Calculations on C in place of one Mo atom in the top plane of the Mo(100) surface (C relaxes off the site) with RPBE on rescaled rev-vdW-DF2 geometries (remark: the same calculation in rev-vdW-DF2 missed its lab check on pure metals; metastable, as the impurity lies lower away from the site) yield a ΔE for host + CH4(g) → host with C in place of one Mo + 2 H2(g) + Mo(s) of 1.25 eV and a ΔE_seg (this site minus the equivalent site at 4.6 Å depth) of -2.72 eV. Calculations on the Al_Ta antisite 1.3 Å below the Al-terminated Al3Ta(110) surface with rev-vdW-DF2 (remark: this method missed its lab check on pure metals) yield an Al_Ta defect formation energy with chemical potentials from solid Al and solid Ta of 1.33 eV and a ΔE_seg (this site minus the equivalent site at 4.0 Å depth) of -0.55 eV. With rev-vdW-DF2, we obtain for Mo-substituted Ti(0001) (one host atom replaced in the top layer) (remark: this method missed its lab check on pure metals; magnetic, but relaxed without spin) a Mo_Ti defect formation energy with chemical potentials from solid Mo and solid Ti of 0.27 eV. With r2SCAN+rVV10 on rescaled rev-vdW-DF2 geometries, we obtain for one Al atom filling a single Ni vacancy 0.5 Å beneath the Ni/Si-terminated (111) facet of NiSi (crystal axes b, a, c in order of increasing length) (remark: the same calculation in rev-vdW-DF2 missed its lab check on pure metals) an incorporation energy of Al in place of Ni with respect to crystalline Al and ferromagnetic crystalline Ni of 0.34 eV and a ΔE_seg (this site minus the equivalent site at 4.0 Å depth) of -1.69 eV. With BEEF-vdW on rescaled rev-vdW-DF2 geometries, we obtain for Sn in place of one Rh atom 0.8 Å below the Si-terminated MnP-type RhSi(011) surface (axes b < a < c, Sn relaxes off the site) (remark: the same calculation in rev-vdW-DF2 missed its lab check on pure metals) a substitution energy referenced to solid α-Sn and solid Rh of 1.47 eV. With r2SCAN meta-GGA, we obtain for W on Ta's site in amorphous Cu50Ta50 (mean over sites) (remark: not checked against measurements; a learned potential made the glass; only 2 sites gave a value) a ΔE_sub, reference: bulk W, bulk Ta of 0.33 eV. Calculations on one Sn atom filling a single Al vacancy 4.3 Å beneath the Al/Rh-terminated (110) facet of RhAl with RPBE on rescaled rev-vdW-DF2 geometries (remark: the same calculation in rev-vdW-DF2 missed its lab check on pure metals) yield a substitution energy referenced to solid α-Sn and solid Al of 2.16 eV. With RPBE on rescaled rev-vdW-DF2 geometries, we obtain for substitutional Cu at a top-layer Si site of the Si-terminated Mo3Si(110) surface (remark: the same calculation in rev-vdW-DF2 missed its lab check on pure metals) a Cu_Si defect formation energy with chemical potentials from solid Cu and solid Si of 1.68 eV and a ΔE_seg (this site minus the equivalent site at 3.2 Å depth) of 0.26 eV. Calculations on Mo substituting for one W atom at a depth of 3.1 Å in Si-terminated tetragonal WSi2(112) with BEEF-vdW on rescaled rev-vdW-DF2 geometries (remark: the same calculation in rev-vdW-DF2 missed its lab check on pure metals) yield a Mo_W defect formation energy with chemical potentials from solid Mo and solid W of -0.50 eV and a ΔE_seg (this site minus the equivalent site at 5.1 Å depth) of -0.01 eV. Calculations on N in place of one Ti atom 4.6 Å below the Si/Ti-terminated C54-TiSi2(131) surface (axes a < b < c, N relaxes off the site) with BEEF-vdW on rescaled rev-vdW-DF2 geometries (remark: the same calculation in rev-vdW-DF2 missed its lab check on pure metals) yield a formation energy of substitutional N at the Ti site relative to NH3(g) − 3/2 H2(g) and Ti(s) of 4.46 eV. With rev-vdW-DF2, we obtain for a single W dopant replacing a host atom 4.5 Å under the Pd(111) surface (remark: this method missed its lab check on pure metals) a W_Pd defect formation energy with chemical potentials from solid W and solid Pd of -1.46 eV. With r2SCAN+rVV10 on rescaled rev-vdW-DF2 geometries, we obtain for P in place of one Rh atom 1.8 Å below the Rh(100) surface (remark: the same calculation in rev-vdW-DF2 missed its lab check on pure metals; metastable, as the impurity lies lower away from the site) a formation energy of substitutional P at the Rh site relative to PH3(g) − 3/2 H2(g) and Rh(s) of -0.75 eV and a ΔE_seg (this site minus the equivalent site at 3.7 Å depth) of -0.51 eV. Calculations on As in place of one N atom 0.8 Å below the N-terminated ε-TaN(10-11) surface (As does not stay on-site when relaxed) with RPBE on rescaled rev-vdW-DF2 geometries (remark: the same calculation in rev-vdW-DF2 missed its lab check on pure metals) yield a substitution energy (As taken from gaseous AsH3 minus 3/2 H2, N returned to gaseous NH3 minus 3/2 H2) of -0.09 eV and a ΔE_seg (this site minus the equivalent site at 4.8 Å depth) of -4.47 eV. Calculations on Hf-substituted NiSi2(111) (Si-terminated, one Si → Hf, site depth 1.4 Å) with RPBE on rescaled rev-vdW-DF2 geometries (remark: the same calculation in rev-vdW-DF2 missed its lab check on pure metals) yield a Hf_Si defect formation energy with chemical potentials from solid Hf and solid Si of 0.61 eV and a ΔE_seg (this site minus the equivalent site at 4.6 Å depth) of 0.54 eV. With r2SCAN+rVV10 on rescaled rev-vdW-DF2 geometries, we obtain for substitutional Ge at a top-layer Al site of the Al-terminated Al3Ti(110) surface (remark: the same calculation in rev-vdW-DF2 missed its lab check on pure metals) a Ge_Al defect formation energy with chemical potentials from solid Ge and solid Al of -0.49 eV and a ΔE_seg (this site minus the equivalent site at 5.4 Å depth) of -0.44 eV. Calculations on O substituting for one Co atom at a depth of 0.2 Å in Al/Co-terminated CoAl(110) (O does not stay on-site when relaxed) with BEEF-vdW on rescaled rev-vdW-DF2 geometries (remark: the same calculation in rev-vdW-DF2 missed its lab check on pure metals; metastable, as the impurity lies lower away from the site) yield a substitutional incorporation energy of O from H2O gas, with H2 released and the displaced Co placed in ferromagnetic solid Co of -0.07 eV and a ΔE_seg (this site minus the equivalent site at 4.1 Å depth) of -2.04 eV. Calculations on Si on W's site in amorphous WN (mean over sites) with r2SCAN meta-GGA (remark: not checked against measurements; a learned potential made the glass) yield a ΔE_sub, reference: bulk Si, bulk W of 0.37 eV. Calculations on W in place of one Ru atom 2.1 Å below the Ru(0001) surface with rev-vdW-DF2 (remark: this method missed its lab check on pure metals) yield a W_Ru defect formation energy with chemical potentials from solid W and solid Ru of -0.62 eV and a ΔE_seg (this site minus the equivalent site at 4.2 Å depth) of -0.41 eV. Calculations on N in place of one Si atom in the top plane of the Mo/Si-terminated tetragonal MoSi2(110) surface (N does not stay on-site when relaxed) with rev-vdW-DF2 (remark: this method missed its lab check on pure metals) yield a formation energy of substitutional N at the Si site relative to NH3(g) − 3/2 H2(g) and Si(s) of 1.50 eV and a ΔE_seg (this site minus the equivalent site at 4.5 Å depth) of -2.32 eV. With r2SCAN+rVV10 on rescaled rev-vdW-DF2 geometries, we obtain for O in place of one Ni atom 5.2 Å below the ferromagnetic Ni(100) surface (O relaxes off the site) (remark: the same calculation in rev-vdW-DF2 missed its lab check on pure metals) a substitutional incorporation energy of O from H2O gas, with H2 released and the displaced Ni placed in ferromagnetic solid Ni of 2.99 eV. Calculations on F substituting for one Si atom at a depth of 1.9 Å in Co/Si-terminated CoSi2(110) with r2SCAN+rVV10 on rescaled rev-vdW-DF2 geometries (remark: the same calculation in rev-vdW-DF2 missed its lab check on pure metals; metastable, as the impurity lies over 1 eV lower away from the site) yield a substitution energy of F for Si (F referenced to gas-phase HF minus ½ H2, Si to solid Si) of 3.46 eV and a ΔE_seg (this site minus the equivalent site at 3.8 Å depth) of 0.34 eV. Calculations on the P_Zr defect 4.3 Å beneath the Si-terminated (021) surface of ZrSi2 (axes c < a < b, P relaxes off the site) with RPBE on rescaled rev-vdW-DF2 geometries (remark: the same calculation in rev-vdW-DF2 missed its lab check on pure metals) yield a formation energy of substitutional P at the Zr site relative to PH3(g) − 3/2 H2(g) and Zr(s) of 4.27 eV. Calculations on a single Ti dopant replacing a host atom 1.5 Å under the W(100) surface with r2SCAN+rVV10 on rescaled rev-vdW-DF2 geometries (remark: the same calculation in rev-vdW-DF2 missed its lab check on pure metals) yield a Ti_W defect formation energy with chemical potentials from solid Ti and solid W of -0.45 eV and a ΔE_seg (this site minus the equivalent site at 4.6 Å depth) of 0.00 eV. With RPBE on rescaled rev-vdW-DF2 geometries, we obtain for one S atom filling a single Co vacancy 4.3 Å beneath the Co/Si-terminated (100) facet of CoSi (S does not stay on-site when relaxed) (remark: the same calculation in rev-vdW-DF2 missed its lab check on pure metals; the clean slab may be magnetic) a substitutional incorporation energy of S from H2S gas, with H2 released and the displaced Co placed in ferromagnetic solid Co of 4.78 eV.